r2SCAN run on cubic ruthenium aluminide (RuAl) (space group Pm-3m), substitutional Ru on the Al sublattice at an anti-phase boundary on (110), shift vector 1/2[1-11], laterally offset from the ideal fault structure finished: magnetic moment of Ru (on the site nearest the fault plane) = 0.71 μB, magnetic moment of Ru (far from the fault) = 1.42 μB
ωB97X-D3(BJ) run on gaseous AlI2⁻, singlet, anion of: aluminium diiodide finished: harmonic wavenumber (mode 1 of 3 in ascending order) = 64 cm-1, harmonic wavenumber (mode 2 of 3 in ascending order) = 245 cm-1, harmonic wavenumber (mode 3 of 3 in ascending order) = 266 cm-1
r2SCAN-D4//ωB97X-D3(BJ) run on gas-phase dissociative electron attachment e⁻ + MoCp(CO)(NO) → Mo(CO)(NO)⁻ + Cp (remark: not checked against measurements) finished: thermochemical threshold energy at 0 K = 3.05 eV
transition-state theory on ωB97M(2)//PBE0-D3(BJ) run on the gas-phase reaction Be(NEt2)2 → Be(NHEt)(NEt2) + C2H4 (remark: not checked against measurements) finished: log10 of the high-pressure rate constant in s⁻¹ (200 °C) = -18.7, log10 of the high-pressure rate constant in s⁻¹ (300 °C) = -13.1, log10 of the high-pressure rate constant in s⁻¹ (400 °C) = -9.1
HSE06 (partly with r2SCAN force constants) + T-matrix and Boltzmann transport run on rhombohedral indium gallium zinc oxide (ZnInGaO4) (space group R3m), Nb_In, ordered structure, charge state +2, phonon-carrier scattering neglected, defect concentration 1×10²⁰ cm⁻³, directionally averaged (remark: the same calculation in r2SCAN missed its lab check on dopants that give free carriers; the defect's scattering is probably a little low; the change in the bonds probably reaches beyond the atoms calculated; the real, disordered material conducts heat much less well) finished: lattice thermal conductivity at 300 K (with only the defect's force-constant change) = 20.0 W/(m K)
rev-vdW-DF2//r2SCAN+rVV10 run on Ru(0001)-(2×2)-O (0.25 ML, hcp sites), reaction Ru(EtCp)2 → C14H17Ru* + H* (by C-H scission, on the surface's metal atoms; Ru(EtCp)2 = bis(ethylcyclopentadienyl)ruthenium), simulation cell cross-section 1.01 nm² (remark: r2SCAN+rVV10 missed its lab check on barriers) finished: transition-state energy (relative to the separated reactants) = -0.81 eV
r2SCAN + T-matrix and Boltzmann transport run on cubic BAs (space group F-43m), P on B's site, charge +2, no free-carrier scattering (remark: this method missed its lab check on dopants that give free carriers) finished: threshold defect concentration (lowering the lattice thermal conductivity at 300 K by 10%) = 1.1e+18 cm⁻³, threshold defect concentration (lowering the lattice thermal conductivity at 300 K by 50%) = 1.4e+19 cm⁻³
one-shot HSE06 on r2SCAN+rVV10 orbitals and geometries run on free-standing α-Al2O3(11-20) thin film (corundum, R-3c, 6 cation layers), Miller indices referred to a 4.8 × 4.8 × 13.0 Å cell, under -2% biaxial strain, clean surfaces (remark: this method missed its lab check; the k-mesh can miss a band edge) finished: ionisation energy (from the bulk band edge, mean of both faces) = 9.44 eV
transition-state theory on HSE06-D3(BJ)//r2SCAN+rVV10 run on amorphous Si3N4 with 4.3 NH2 and 4.3 NH per nm², reaction N-H* + HfCp2Me2 → N-Hf(C5H5)2Me* + CH4 (HfCp2Me2 = bis(cyclopentadienyl)dimethylhafnium) at a full inhibitor layer of acetic acid (bound by AcOH + NH2* → C2H3O2* + NH3; 4.3 per nm²), 1.16 nm² cell, gas at 10 Pa (remark: not checked against measurements; from a constrained structure, not a true saddle; its edge-sharing tetrahedra may be unusually reactive; one patch of a glass that a learned potential made; the slab has a lower form; with estimated vibrations) finished: Arrhenius activation energy of the reaction from the adsorbed state (250 °C) = 1.93 eV, log10 of the rate constant of the reaction from the adsorbed state in s⁻¹ (250 °C) = -7.7, log10 of the reverse rate constant in s⁻¹ (250 °C) = 8.7, log10 of the reaction probability per collision (250 °C) = -17.9
optB88-vdW//r2SCAN+rVV10 run on clean TiN(100), reaction Ru(EtCp)2 → C14H17Ru* + H* (by C-H scission, on the surface's metal atoms; Ru(EtCp)2 = bis(ethylcyclopentadienyl)ruthenium) at a full inhibitor layer of 3-hexyne (bound by hexyne → C6H9* + ½ H2; 2.8 per nm²), less one molecule per cell,, simulation cell cross-section 1.78 nm² (remark: not checked against measurements; its electronic state is in doubt) finished: transition-state energy (relative to the separated reactants) = 0.67 eV, activation barrier (from the adsorbed state) = 1.90 eV, shift of the transition-state energy by the inhibitor (inhibited less uninhibited surface, each at its best site) = 0.46 eV
PBE0-D3(BJ)//ωB97X-D3(BJ) run on electron-induced heterolytic cleavage TiOF → TiF⁺ + O⁻ in the gas phase (remark: not checked against measurements) finished: thermochemical threshold energy at 0 K = 12.19 eV
HISS run on monoclinic HfO2 (space group P21/c), Tc on Hf's site, net spin 1 μB at charge -4 and 0 μB at charge -5 (remark: one charge is never the lowest (negative U); such values missed their lab check) finished: relaxation energy (charge -4, from the geometry of charge -5) = 0.93 eV, Huang Rhys factor (charge -4, from the geometry of charge -5) = 24, effective phonon energy (charge -4, along the -4/-5 configuration coordinate) = 32 meV, relaxation energy (charge -5, from the geometry of charge -4) = 0.90 eV, Huang Rhys factor (charge -5, from the geometry of charge -4) = 23, effective phonon energy (charge -5, along the -4/-5 configuration coordinate) = 32 meV
optB88-vdW//rev-vdW-DF2 run on adsorbed cyclo-CH(SiCl)CHCHCHCH on hexagonal MoSi2(10-11) with Si termination (remark: the same calculation in rev-vdW-DF2 missed its lab check) finished: formation energy (against HCl(g), SiH4(g), CH4(g) and H2(g)) = 3.33 eV
ωB97M-V/C-PCM//B3LYP-D4 run on aqueous cleavage of the Ge-Ge bond of Ge(GeH3)(OH)2-GeH3 (a cluster model of germanium) by HF with H3O⁺, 3 extra explicit H2O, [preassociated etchant] = 1 M, associative mechanism (remark: this method missed its lab check; in ωB97M-V/SMD it lies below a neighboring minimum, so is no barrier from that side) finished: Gibbs energy of the third transition state relative to the separated reactants (2 H transfers, 25 °C) = 148.5 kJ/mol
PBE0-D3(BJ)//ωB97X-D3(BJ) run on gas-phase dissociative ionization e⁻ + GeHEt3 → GeEt3 + H⁺ + 2 e⁻ (remark: not checked against measurements) finished: thermochemical threshold energy at 0 K = 17.12 eV
r2SCAN-D4//ωB97X-D3(BJ) run on gas-phase insertion Pt(CH3)2(cod) + SiF2 → Pt(SiF2CH3)(CH3)(cod), cod: 1,5-cyclooctadiene (remark: the same calculation in ωB97M-V missed its lab check on transition metals' reaction enthalpies) finished: reaction enthalpy at 298 K = -270.6 kJ/mol